Computed values

[Boltzmann equation in r²SCAN] Sc3GaO6 (No. 148): share of the lattice thermal conductivity that is tunnelling between modes at 300 K by the Boltzmann equation in r2SCAN = 6.36 %, ratio of the best direction's lattice thermal conductivity to the worst's at 300 K by the Boltzmann equation in r2SCAN = 1.09, lattice thermal conductivity in its worst direction at 300 K by the Boltzmann equation in r2SCAN = 12.03 W/(m K), mean width of the phonons, as a share of their frequency, at 300 K by the Boltzmann equation in r2SCAN = 1.53 %, mean lattice thermal conductivity at 300 K by the Boltzmann equation in r2SCAN = 12.73 W/(m K)
[r²SCAN] La3Ir3Si2 (No. 62): density = 10.05 g/cm³, energy above competing phases = 16 meV/atom, cohesive energy = 6.32 eV/atom, states at Fermi level = 0.64 per eV per atom
[HSE06+D3] Ga3SiCN3 (No. 156), no spin: calculated least direct gap = 2.99 eV, density = 5.59 g/cm³
[r²SCAN+rVV10] ordered ZnTe0.5S0.5 (No. 8): magnetic moment = 0.00 μB per atom
[r²SCAN] PrZnGa3 (I4mm): density = 7.11 g/cm³, energy above competing phases = 3 meV/atom, states at Fermi level = 0.20 per eV per atom
[HSE06] BiIrTe (No. 198): calculated least direct gap = 1.24 eV
[Boltzmann equation in the hybrid HSE06] Mg3In2S6 (No. 146): share of the lattice thermal conductivity that is tunnelling between modes at 300 K by the Boltzmann equation in HSE06 = 2.56 %, ratio of the best direction's lattice thermal conductivity to the worst's at 300 K by the Boltzmann equation in HSE06 = 1.17, lattice thermal conductivity in its worst direction at 300 K by the Boltzmann equation in HSE06 = 4.50 W/(m K), mean width of the phonons, as a share of their frequency, at 300 K by the Boltzmann equation in HSE06 = 1.36 %, mean lattice thermal conductivity in HSE06 at 300 K = 4.75 W/(m K)
[r²SCAN+rVV10] NaRh6Sb4 (No. 187): magnetic moment = 0.00 μB per atom
[AMSET without the carriers' screening of phonons (r²SCAN's bands fitted to HSE06's, with spin-orbit coupling)] Zn2VN3 (No. 36): mobility of holes at 600 K by AMSET = 11 cm²/(V s), peak power factor with holes at 600 K by AMSET = 9.2 μW/(cm K²), Seebeck coefficient with 10¹⁹ holes per cm³ at 600 K by AMSET = 435 μV/K, peak figure of merit with holes at 600 K for an assumed lattice = 0.43, mobility of holes at 600 K by AMSET along the second-best axis = 9 cm²/(V s), rate at which polar phonons scatter holes in the pure crystal at 600 K = 118.4 per ps
[r²SCAN] BaGe4O9 (barium tetragermanate) (No. 150): electronic permittivity by r2SCAN = 3.24
[r²SCAN] CaNiIn4 (100) (No. 63), no spin: work function = 4.04 eV
[r²SCAN] Sr2MnSbO6 (103) (No. 87) (remark: may be polar): surface energy = 1.32 J/m²
[r²SCAN] LiMoN2 (No. 160) (remark: the magnetic order is undecided): magnetic moment = 0.08 μB per atom
[HSE06] NaGdSe2 (R-3m): calculated least direct gap = 2.71 eV
[HSE06] BaTa2O6 (P-31m) (remark: without LO-TO splitting): highest zone-center phonon = 786 cm⁻¹
[r²SCAN+D4] orthorhombic SiAs2 (Pbam): shear modulus = 17 GPa, Young's modulus = 41 GPa
[r²SCAN+rVV10] Ca3Al2As4 (No. 15): calculated band gap = 1.38 eV
[anisotropic Eliashberg theory in PBEsol] BaCd4Ge2 (Cmmm): superconducting temperature by anisotropic Eliashberg theory = 0.2 K
[G0W0@r²SCAN (with r²SCAN's spin-orbit coupling added)] monoclinic Ba2BiTaO6: calculated least direct gap by G0W0 with spin-orbit coupling = 3.33 eV, calculated excess of the least direct gap over the band gap by G0W0 with spin-orbit coupling = 0.06 eV
[r²SCAN] Ti4TaOs (001) (No. 12): surface energy = 2.44 J/m²
[r²SCAN+U] GaCrO3 (No. 15): free path beyond which half of the heat is carried at 300 K by the Boltzmann equation in r2SCAN+U = 111.7 nm, share of the heat-carrying phonons' scattering that is by four-phonon collisions at 300 K by the Boltzmann equation in r2SCAN+U = 4.4 %
[r²SCAN] ScPdGa (No. 62): root-mean-square Fermi velocity = 5.51 10⁵ m/s, plasma frequency along a = 5.57 eV, plasma frequency along b = 4.40 eV, plasma frequency along c = 3.56 eV
[HSE06] Nd2MgSnO6 (No. 14) (remark: 4f moments left out): magnetic moment = 0.00 μB per atom
[r²SCAN+rVV10] TaNi5 (No. 65): magnetic moment = 0.00 μB per atom